Simulation summary

Q: What does r²SCAN+rVV10 give for the (101) surface of MnNi6As (space group P4/mmm)?
A: The surface energy is 2.4 J/m2.

Task: estimate the r²SCAN+rVV10 result for the (001) surface of Mg2HgZn2Se5 (space group I-4m2).
Answer: surface energy 0.3 J/m2

Q: What does r²SCAN+rVV10 give for the (310) surface of Ga2AlN3 (space group Cmc21)?
A: The surface energy is 2.3 J/m2.

Task: estimate the r2SCAN result for the pyrochlore Gd2Sn2O7(1 1 1) surface.
Answer: surface energy 1.4 J/m2

Task: estimate the r2SCAN result for the ordered Hf0.75Zr0.25N(10-10) surface (space group No. 187).
Answer: surface energy 2.2 J/m2

Q: What does r2SCAN give for the Ag2CdZn3In2S8(0 0 1) surface (space group No. 1)?
A: The surface energy is 0.4 J/m2.

Task: estimate the r2SCAN result for the (100) surface of Ti3Sn (space group Pm-3n).
Answer: surface energy 1.7 J/m2

Q: What does LDA give for the (2 1 0) surface of magnesium boride (MgB4) (space group No. 62)?
A: The surface energy is 2.1 J/m2.

Task: estimate the r2SCAN result for the Hf3GeO8(1 1 1) surface (space group No. 121).
Answer: surface energy 1.6 J/m2

Task: estimate the r²SCAN+rVV10 result for the (10-17) surface of gold antimonide (AuSb3) (space group No. 166).
Answer: surface energy 0.6 J/m2

Task: estimate the r2SCAN result for the (12-31) surface of titanium cobalt phosphide (Ti2Co12P7) (space group No. 174).
Answer: surface energy 1.9 J/m2

Task: estimate the r2SCAN result for the (0 1 5) surface of strontium nickel phosphide (SrNi2P4) (space group No. 70) (spin-restricted).
Answer: surface energy 0.9 J/m2

Task: estimate the r2SCAN result for the (221) surface of Ni5Os2 (space group C2/c) (no spin).
Answer: surface energy 2.7 J/m2

Task: estimate the r²SCAN+rVV10 result for the (010) surface of Cu2InS3 (space group Cc).
Answer: surface energy 0.7 J/m2

Task: estimate the r2SCAN result for the AlB2-type MnB2(10-11) surface (space group No. 191).
Answer: surface energy 1.7 J/m2

Q: What does r2SCAN give for the (2 2 1) surface of Ta2PtBe2 intermetallic (space group No. 127)?
A: The surface energy is 3.1 J/m2.

Q: What does r²SCAN+D4 give for the (10-14) surface of bismuth telluride (Bi10Te3) (space group No. 166)?
A: The surface energy is 0.5 J/m2.

Q: What does r2SCAN give for the (0 1 2) surface of manganese cobalt boride (MnCo3B4) (space group No. 6)?
A: The surface energy is 2.0 J/m2.

Q: What does r2SCAN give for the (2 1 1) surface of silver mercury tin telluride (Ag2HgSnTe4) (space group No. 121)?
A: The surface energy is 0.3 J/m2.

Q: What does r2SCAN give for the (1 0 1) surface of Li3Mg4Ni intermetallic (space group No. 123)?
A: The surface energy is 0.8 J/m2.

Task: estimate the r²SCAN+rVV10 result for the (10-12) surface of yttrium zinc telluride (Y2Zn2Te) (space group No. 187).
Answer: surface energy 1.1 J/m2

Task: estimate the r2SCAN result for the (110) surface of MnCoGe4 (space group I4/m).
Answer: surface energy 0.8 J/m2

Q: What does r2SCAN give for the (113) surface of La2Ni4AlSi3 (space group P-4m2) (no spin)?
A: The surface energy is 1.5 J/m2.

Q: What does r²SCAN+rVV10 give for the Cu2TeSe2(0 0 1) surface (space group No. 12) (remark: perhaps lowered by a distortion)?
A: The surface energy is 0.2 J/m2.

Task: estimate the r2SCAN result for the Zr5Sb3O(0001) surface (space group No. 193).
Answer: surface energy 1.2 J/m2

Q: What does r2SCAN give for the (211) surface of GdPd2O4 (space group I41/a)?
A: The surface energy is 1.4 J/m2.

Q: What does r2SCAN give for the (0 0 1) surface of yttrium nickel aluminum silicide (Y2Ni4AlSi3) (space group No. 115) (spin-restricted)?
A: The surface energy is 2.0 J/m2.

Q: What does r2SCAN give for the (100) surface of OsGe (space group P213)?
A: The surface energy is 1.8 J/m2.

Q: What does r²SCAN+rVV10 give for the (20-1) surface of Rh2In5 (space group C2/m)?
A: The surface energy is 1.1 J/m2.

Q: What does r2SCAN give for the (01-11) surface of HgBi2 intermetallic (space group No. 164)?
A: The surface energy is 0.3 J/m2.

Q: What does r2SCAN give for the Mg2SbN3(1 3 1) surface (space group No. 12)?
A: The surface energy is 1.2 J/m2.

Task: estimate the r²SCAN+rVV10 result for the (112) surface of BeP2 (space group I41/amd).
Answer: surface energy 1.1 J/m2